First-principles data

Within r2SCAN+rVV10, BaCaPtAl in R3m is found to have a N(EF) of 0.75 per eV per atom.

KLi₂Cu₃As₂ in R3̄m was studied in r2SCAN meta-GGA, where its avg. Bader vol. (K) equals 21.5 Å^3, its avg. Bader vol. (Li) equals 4.3 Å^3, its avg. Bader vol. (Cu) equals 17.1 Å^3 and its avg. Bader vol. (As) equals 38.5 Å^3.

Na₂In₂SiS₆ in Cc was studied in r2SCAN meta-GGA, where its electron mass 4° off the ab-plane normal equals 0.38 m_0, its electron effective mass at 4° from the a axis equals 0.43 m_0 and its electron effective mass along the b axis equals 0.47 m_0.

Within r2SCAN meta-GGA, TiCrGaC in P6̄m2 is found to have a formation energy from the elements of -0.5 eV per atom.